r²SCAN+rVV10 run on alpha-cristobalite SiO2 (101) surface carrying 4.9 × 10¹⁴ single silanols/cm², band of the O-H stretch of weakly hydrogen-bonded OH bonded to La and Si (mixed with the O-H stretch of weakly hydrogen-bonded OH bonded to Si; one mode per cell) at the reacting site after the step La-O-H* + Hf(NMe2)4 → La-O-Hf(NMe2)3* + HNMe2 (earlier: LaCp3 binds at O-H and loses Cp as CpH, then H2O replaces the grafted group's Cp with OH, releasing CpH (twice)), slab model with a cell area of 1.6 nm² (remark: such values missed their lab check in r2SCAN+rVV10; other bonds also changed, which the equation doesn't show; the product may have lower forms; rough for a hydrogen-bonded group) finished: anharmonic wavenumber (Morse estimate) = 3476 cm-1
DFT (r2SCAN) run on cubic ZnSe, H interstitial defect, charge +1, atom: Se with 1 H at 1.48 Å and 3 Zn at 2.53 Å, 1.5 Å from the defect finished: Bader charge of Se (ground state) = -0.30 e, change in the Bader charge of Se (from the perfect crystal) = 0.50 e
r²SCAN+rVV10 run on β-Si3N4(0001) covered with NH2 (6.0 nm⁻²) and NH (6.0 nm⁻²), band of the symmetric N-H stretch of weakly hydrogen-bonded NH2 bonded to Si (6 modes per cell) at the reacting site before the step N-H* + HfBr4 → N-HfBr3* + HBr, slab model with a cell area of 1.5 nm² (remark: such values missed their lab check in r2SCAN+rVV10; rough for a hydrogen-bonded group) finished: anharmonic wavenumber (Morse estimate) = 3340 cm-1
DFT (r2SCAN) run on a-Ga-Zn-O (cation ratio Ga:Zn = 1:2), O atom (bonded to 2 Ga and 2 Zn; to 2 Ga and 1 Zn without the defect; 3.79 Å from the defect) at an O vacancy (charge +2; the missing O was bonded to 2 Ga and 1 Zn; nearest metals Zn at 2.8 Å, Ga at 2.9 Å, Ga at 3.0 Å, Zn at 3.0 Å and Ga at 3.3 Å) (remark: not checked against measurements; a learned potential made the glass; includes a lasting rearrangement of the glass; without the cell's charged background, about 0.2 eV higher per unit of positive charge; with the core hole its sign may differ) finished: initial-state O 1s binding-energy shift (relative to its element's mean in the defect-free film) = 0.15 eV, initial-state O 1s binding-energy shift (relative to the same atom without the defect) = 0.14 eV
r²SCAN+rVV10 run on Si(111), with one H on each top Si atom, etch step (*Si)3Si(OH) + H2O2(g) → (*Si)2Si(OH)2 + *Si(OH) (H2O2 breaking the Si-Si back bond), 1.15 nm² cell finished: zero-point correction to the reaction energy (from the separated reactants to the product) = 0.07 eV
RPBE on r²SCAN+rVV10 geometries run on short-circuited V(111)/Hf0.5Zr0.5O2(001)/V(111) capacitor with a polar Pca2_1 film, 8 cation layers thick, ordered alloy, bcc V strained to match the film, abrupt interfaces, single domain, polarization referenced to cubic fluorite (remark: the same calculation in r2SCAN+rVV10 missed its lab check; an electrode reconstructed; includes any change in the interface's bonding) finished: change in the electron barrier on polarization switching (pointing away from the electrode minus toward it) = -0.21 eV
RPBE//rev-vdW-DF2 run on the reaction iPr-dad* → CH3CH(CH2)NCHCHNCH(CH3)CH3* + H* on Al-terminated NiAl(100), iPr-dad: 1,4-diisopropyl-1,4-diazabutadiene (remark: not checked against measurements) finished: reaction energy (each species adsorbed separately) = -0.53 eV
DFT (r2SCAN) run on ZrN [Fm-3m, no. 225], Sc dopant at an Zr lattice site, cation-plane coherent TB on (111), (remark: not checked against measurements) finished: segregation energy (on the site nearest the fault plane, negative if bound) = 0.472 eV, segregation energy (on the lowest site near the fault, negative if bound) = -0.045 eV, change in the fault energy per 1% of sites (estimated for a dilute random solution) = 5.6 mJ/m²
LAK on r²SCAN geometries run on a-In-Ga-O (cation ratio In:Ga = 1:5), O atom (bonded to 1 In and 2 Ga; 2.43 Å from the defect) at an O vacancy with two H 3.9 and 4.1 Å away (charge 0; as two H on metals; the missing O was bonded to 3 Ga; the metals nearest to the vacant site are Ga at 2.1 Å, Ga at 2.1 Å, Ga at 2.8 Å, Ga at 2.9 Å and Ga at 2.9 Å) (remark: such values missed their lab check; a learned potential made the glass; includes a lasting rearrangement of the glass) finished: quadrupole coupling C_Q of ¹⁷O = 5.92 MHz
DFT (r2SCAN) run on amorphous In2O3 (a-In2O3), In atom (bonded to 6 O; 3.48 Å from the defect) at interstitial H (charge -1; as H on metal; nearest metals In at 1.8 Å, In at 2.0 Å, In at 3.1 Å, In at 3.2 Å and In at 3.2 Å) (remark: such values missed their lab check, which had only other elements; a learned potential made the glass; usually not the lowest form at this charge) finished: quadrupole coupling C_Q of ¹¹⁵In = 167 MHz, field-gradient asymmetry η = 0.40
PBEsol + non-self-consistent spin-orbit coupling on rescaled r²SCAN geometries run on TaP [I41md, no. 109], freestanding 0.57-nm-thick (001)-oriented thin film, non-symmetric slab, 4 layers of atoms, tantalum-terminated upper face decorated with ordered fluorine adatoms (9 nm⁻²), at 300 K, current parallel to the more resistive <100> axis in the film plane (remark: not checked against measurements) finished: ballistic conductance per width (Fermi level shifted by -0.2 eV) = 2.77 G₀/nm, ballistic conductance per width (Fermi level shifted by -0.1 eV) = 2.46 G₀/nm, ballistic conductance per width (Fermi level shifted by +0.1 eV) = 2.73 G₀/nm, ballistic conductance per width (Fermi level shifted by +0.2 eV) = 2.34 G₀/nm
DFT (r2SCAN) run on a-Ga-Zn-O (cation ratio Ga:Zn = 2:1), Ga atom (bonded to 4 O; 3.65 Å from the defect) at an O vacancy holding two H (charge 0; as two H on metals; the missing O was bonded to 2 Ga and 2 Zn; nearest metals Ga at 2.2 Å, Ga at 2.4 Å, Zn at 2.5 Å, Zn at 2.6 Å and Ga at 3.6 Å) (remark: such values missed their lab check; a learned potential made the glass) finished: quadrupole coupling C_Q of ⁷¹Ga = -14.9 MHz, field-gradient asymmetry η = 0.52
TASK on r²SCAN+rVV10 geometries run on Sn-doped 2H-WS2 (P63/mmc) with 4.17% of W sites substituted (7.7×10²⁰ cm⁻³), layered bulk, neutral dopants in a periodic supercell, undoped r2SCAN+rVV10 lattice parameters, without SOC (remark: not checked against measurements; its carriers are neither clearly free nor bound; the valence band edge is ill-defined) finished: shift on doping of the lowest level into which the valence band edge splits = -0.569 eV, spectral weight of the lowest level into which the valence band edge splits = 10 %, shift on doping of the second-lowest level into which the valence band edge splits = -0.039 eV, spectral weight of the second-lowest level into which the valence band edge splits = 80 %
DFT (r2SCAN) run on hafnon (HfSiO4), Al substituting for Si adjacent to Al substituting for Si, charge 0, C1 symmetry, atom: the defect's O, with 1 O, 1 Al and 2 Hf as neighbours finished: on-site force constant (stiffest axis, with all other atoms held) = 24.4 eV/Å², on-site force constant (middle axis, with all other atoms held) = 21.6 eV/Å², on-site force constant (softest axis, with all other atoms held) = 6.74 eV/Å²
LAK on r²SCAN geometries run on a-Ga-Zn-O (cation ratio Ga:Zn = 1:1), Zn atom (bonded to 4 O; 3.34 Å from the defect) at interstitial H (charge -1; as H on metal; nearest metals Ga at 1.5 Å, Zn at 2.8 Å, Zn at 2.9 Å, Ga at 3.1 Å and Ga at 3.2 Å) (remark: such values missed their lab check; a learned potential made the glass; usually not the lowest form at this charge) finished: quadrupole coupling C_Q of ⁶⁷Zn = -24.6 MHz
hybrid DFT (HSE06) run on diamond-cubic Ge [Fd-3m], S on Ge's site next to Sn on Ge's site, in its lowest form at each charge (remark: it may have changed its form) finished: transition level above the valence band top at -2% biaxial strain in the (001) plane in the most favourable orientation (+1/0) = 0.268 eV
HSE06-D3(BJ)//r²SCAN+rVV10 run on (100) surface of LiF, ligand transfer F* + SiCl3(CH3) → Cl* + SiFCl2(CH3), which hands Cl to a top Li atom (originally bonded to 5 F), in-plane supercell area: 1.18 nm2 (remark: r2SCAN+rVV10 missed its lab check on barriers; a lower path may exist) finished: activation barrier (from the adsorbed state) = 0.92 eV, transition-state energy (relative to the separated reactants) = 0.28 eV, reverse barrier (from an intermediate) = 0.13 eV
r²SCAN+rVV10//rev-vdW-DF2 run on CHCCCHCO on the (100) surface of rhodium (remark: the same calculation in rev-vdW-DF2 missed its lab check) finished: formation energy (against CH4(g), H2O(g) and H2(g)) = 5.75 eV
ωB97M-V/SMD//B3LYP-D4 with no outer waters run on aqueous [CeBr(H2O)8]³⁺ ion, tricapped trigonal prismatic, singlet finished: intrinsic atomic orbital charge on Ce = 1.37 e, intrinsic atomic orbital charge on the Br ligand = -0.34 e, mean intrinsic atomic orbital charge per water ligand = 0.25 e, intrinsic atomic orbital charge on the most positive H = 0.444 e
optB86b-vdW run on an antiparallel bilayer of MgCl2 on HfS2 in AbC BaC stacking, sites lettered from the bottom, anions in capitals, strained to a common lattice (remark: not checked against measurements) finished: energy relative to AbC AcB stacking = 7.01 meV per unit cell, interlayer spacing between the facing atomic planes = 3.118 Å, electrostatic potential step (vacuum above minus below) = 74.2 mV, interlayer shear mode of rigid layers = 15.7 cm-1, interlayer breathing mode of rigid layers = 38.1 cm-1
DFT (r2SCAN) run on Sc at the Cu/α-Al2O3 coincidence phase boundary, (111) plane of Cu against the Al-terminated (0001) plane of α-Al2O3, one solute per 0.72 nm² of interface, lattice-matched at 13:4 surface cells with a 13.9° twist, mismatch strain of -4.2% and -4.2% taken up by Al2O3 (remark: not checked against measurements; an idealized interface, with no sites tried inside the Al2O3; the cell's two interfaces act on each other across the thin layer) finished: segregation energy from a substitutional site in bulk Cu (negative if bound) (most stable site) = -2.84 eV
optB88-vdW//rev-vdW-DF2 run on CCHCHCHCCHCHC* → CHCHCCHCHCHC* + C* on Pt(111) (remark: not checked against measurements) finished: reaction energy (each species adsorbed separately) = 0.02 eV
optB88-vdW//rev-vdW-DF2 run on CO adsorbed on silicon-terminated IrSi(011) (lattice axes b < a < c) with a precoverage of 2.5 Cl per nm², periodic surface cell of 1.57 square nanometres (remark: the same calculation in rev-vdW-DF2 missed its lab check on clean surfaces) finished: adsorption energy (negative if bound) = -1.46 eV, change in adsorption energy from the clean surface (positive if weaker) = -0.02 eV
HSE06 on r²SCAN geometries run on In-Ga-Zn oxide (amorphous, 1:2:1 metal atomic ratio), Zn atom (neighbours O at 1.93, 1.93 and 2.08 Å; nearest metal Ga at 2.81 Å; 2.14 Å from the defect) at an O vacancy with one H 2.0 Å away (charge 0; as H on metal; the missing O was bonded to 2 Ga and 1 Zn; the metals nearest to the vacant site are Ga at 1.6 Å, Zn at 2.1 Å, Ga at 2.3 Å, Ga at 3.1 Å and Zn at 3.1 Å) (remark: not checked against measurements; a learned potential made the glass; the isotropic part lacks core polarization; this form is never the stable one in HSE06) finished: isotropic ⁶⁷Zn hyperfine coupling = 226 MHz, principal ⁶⁷Zn hyperfine value (smallest in size) = 214 MHz, principal ⁶⁷Zn hyperfine value (middle in size) = 217 MHz, principal ⁶⁷Zn hyperfine value (largest in size) = 245 MHz
HSE06+D3(BJ) run on H interstitial near the amorphous HfO2/monolayer WS2 interface, 0.4 Å into monolayer WS2 from interface 1, bonded to 1 O in charge state +1 and to 1 Hf in charge state -1 (remark: one site in one model) finished: net spin moment (charge state 0) = 1 μB, length of the H atom's shortest bond, to S (charge state 0) = 1.415 Å, intrinsic atomic orbital (IAO) charge of the H atom (charge state 0) = 0.02 e, largest Hirshfeld spin of one atom, on W (charge state 0) = 0.51 μB
RPBE on r²SCAN geometries run on Re [P63/mmc, no. 194], Ca impurity (remark: the same calculation in r2SCAN missed its lab check on differences between solutes; may not be converged with the cell's size; this route is in doubt) finished: equilibrium activation energy of diffusion by vacancies, from its most stable site = 3.85 eV
rev-vdW-DF2 run on CF3CO* → CCF3* + O* on Ir(111) with 5.8 × 10¹⁴ O atoms/cm² present beforehand, periodic surface cell of 1.03 square nanometres (remark: not checked against measurements) finished: reaction energy (each species adsorbed separately) = 0.20 eV
ωB97M-V//ωB97X-D3(BJ) run on gaseous GaMe3(thf), name: trimethyl(tetrahydrofuran)gallium (remark: the ion is at best metastable) finished: Ga 4p share of the extra electron's orbital in the fragmented anion = 50 %, Ga 4s share of the extra electron's orbital in the fragmented anion = 15 %, H 1s share of the extra electron's orbital in the fragmented anion = 9 %, C 2p share of the extra electron's orbital in the fragmented anion = 8 %, C 2s share of the extra electron's orbital in the fragmented anion = 4 %, share of the extra electron's orbital in the fragmented anion that lies outside the free atoms' occupied shells = 14 %
DFT (LDA) run on rocksalt-structured Al0.75Sc0.25N with 2.08% of its cation sites taken by Ca and 2.08% by Si, 0 GPa, Al34Sc12SiCaN48 quasirandom supercell, single configuration (remark: the same calculation in r2SCAN+rVV10 missed its lab check) finished: energy relative to the wurtzite phase = 76.2 meV per formula unit
RPBE//rev-vdW-DF2 run on the reaction CH3OH* → CH2OH* + H* on Mo(321) precovered with 9.0 CO per nm², 1.11 nm² cell (remark: the layer has a lower arrangement that the search missed; the search may have missed a lower arrangement of the layer) finished: activation barrier from the adsorbed reactant = 1.82 eV, energy of the transition state less that on the clean surface, both relative to the gas = 1.17 eV
harmonic transition-state theory on optB88-vdW//rev-vdW-DF2 run on the reaction RhF4* → RhF3* + F* on Al/Rh-terminated RhAl(110) precovered with 7.9 C per nm², 1.01 nm² cell (remark: the same calculation in rev-vdW-DF2 missed its lab check on clean surfaces' barriers; the surface itself rearranges; a bond is so stretched that an adsorbate may be little more than its pieces; the layer rearranges into a lower form than its reference; an adsorbed state may be short-lived; the layer rearranges into a higher form than its reference, and a lower one may exist; the layer has a lower arrangement that the search missed; counts from the reactant's rearranged layer; may include a further rebuilding of the surface; the layer is metastable; no saddle was found on the path; further bonds break past the saddle) finished: log10 of the backward rate constant in s⁻¹ (300 °C, per site at unit coverages) = -5.8
PBEsol on r²SCAN geometries run on Mo atom inserted into amorphous SrTiO3, q = 0, cell-to-cell mean (remark: not checked against measurements; a learned potential made the glass; a saddle is unconfirmed) finished: barrier to migrate 10 Å from its lowest site = 3.83 eV